Simulation summary

Formula & Symmetry & Case & Method & Remark & Result \\
\hline
gas-phase electron-impact dissociative ionization Ir(NH$_2$) + e⁻ → NH$_2$⁺ + Ir + 2e⁻ & - & - & CCSD(T)//ωB97X-D3(BJ) & not checked against measurements & thermochemical threshold energy at 0 K 14.23 eV \\
amorphous In-Ga-Zn-O (In:Ga:Zn = 2:1:1) & - & Ga atom (bonded to 4 O; 3.83 Å from the defect) at an O vacancy holding one H (charge +1; as H on metal; the missing O was bonded to 2 In and 2 Zn; nearest metals Zn at 2.0 Å, In at 2.2 Å, In at 2.2 Å, Zn at 2.5 Å and Zn at 3.5 Å) & LAK on r2SCAN geometries & such values missed their lab check; a learned potential made the glass & quadrupole coupling C_Q of ⁷¹Ga -19.8 MHz \\
fluorine substituting for oxygen in amorphous InGaZnO$_4$ generated with a cooling rate of 270 K/ps & - & Fermi level at E$_c$, reference states 1/2 F$_2$ and 1/2 O$_2$, first shell of the O site before defect formation: Ga 1.83 Å, Zn 2.02 Å, In 2.14 Å, In 2.21 Å & hybrid DFT (HSE06) & a learned potential made the glass; not checked against measurements; one site in one model & formation energy (charge +1) -0.13 eV \\
aqueous conversion of [Bi(C2H5O7P2)(OH)(H2O)4]⁻ (distorted pentagonal bipyramidal, singlet, ligand bound by 2 phosphoryl O, protonated at alcohol O and phosphoryl O) to [Bi(C2H5O7P2)(OH)(H2O)2]⁻ (octahedral, singlet, ligand bound by 1 alcohol OH and 2 phosphoryl O, protonated at coordinated alcohol O and phosphoryl O) & - & balanced by liquid water; ligand, in any protonation state: 1-hydroxyethane-1,1-diphosphonate & ωB97M-V/SMD//B3LYP-D4 with no outer waters & not checked against measurements & standard Gibbs energy change at 25 °C 1.0 kJ/mol \\
diamond-cubic Ge & Fd-3m & interstitial Ar & DFT (r2SCAN) & - & Bader charge of the Ar atom (defect charge 0) -0.19 e \\
clean Si(001)-(2×1) with rebonded SB steps & - & reaction SiHCl3(g) → SiCl3* + H* (dissociative adsorption) at two neighbouring rebonded atoms at a step's foot (bare Si and bare Si), A = 4.73 nm² per surface cell & HSE06-D3(BJ)//r2SCAN+rVV10 & not checked against measurements; a structure isn't fully relaxed; the steps were kept buckled, though a level form with spins is lower in some methods & reaction energy (from the separated reactants to the product) -2.85 eV \\
hydroxyl-terminated bixbyite In$_2$O$_3$(111) with 3.4 bridging OH groups per square nanometer & - & band of the antisymmetric C-H stretch of CH3 bonded to Si (6 modes per cell) at the reacting site after the step O-H* + SiMe3(NMe2) → O-SiMe3* + HNMe2, in-plane cell area of 1.8 nm² & DFT-PBEsol & such values missed their lab check in r2SCAN+rVV10; the product may have lower forms & harmonic wavenumber (intensity-weighted mean) 3020 cm-1 \\
elemental ruthenium & Fm-3m & calcium replacing ruthenium at the intrinsic stacking fault on the (111) plane & r2SCAN (VASP) & - & Bader charge of Ca (on the site nearest the fault plane) 1.1 e; shortest Ca-Ru distance (on the site nearest the fault plane) 2.739 Å; displacement of Ca off its site (on the site nearest the fault plane) 0.12 Å; Bader charge of Ca (far from the fault) 1.2 e; shortest Ca-Ru distance (far from the fault) 2.802 Å; displacement of Ca off its site (far from the fault) 0.00 Å \\
interstitial O in amorphous In-Ga-Zn oxide (In:Ga:Zn = 1:4:1) & - & at a site where it rests at charge 0 as a peroxide ion, with O bonded to Ga at 1.92 Å, Ga at 1.95 Å, and O bonded to Ga at 2.03 Å, Zn at 2.06 Å, Fermi level at the conduction band minimum, against ½O2 & hybrid DFT (HSE06) & a learned potential made the glass; not checked against measurements, and a related check on crystals missed; a single hole may be bound too weakly; one site in one model & formation energy (charge -1) 0.10 eV \\
pristine rutile SnO$_2$(110) after substitution of 2 Cl for each of 1.6 O/nm² & - & surface area of 1.29 nm² per cell & r2SCAN+rVV10 & from a provisional projection; sensitive to the slab's thickness & mean Cl-Sn ICOHP (added Cl bonded to 2 Sn) -3.84 eV; mean Cl-Sn bond order ICOBI (added Cl bonded to 2 Sn) 0.49 \\
5-layer stack of WSe2 in AbA CaC BcB CbC BcB stacking & - & atomic planes listed from the bottom, A/B/C for anions and a/b/c for cations & r2SCAN+rVV10 & not checked against measurements & interlayer binding energy (per interface) 22.21 meV/Å²; electrostatic potential step (vacuum above minus below) 96.5 mV; out-of-plane 2D polarization (positive upward) 0.854 pC/m \\
3C-gallium monophosphide & - & Cu interstitial & hybrid DFT (HSE06) & a lower state may be missing; this method missed its lab check & highest stable charge 1 e; lowest stable charge 0.00 e \\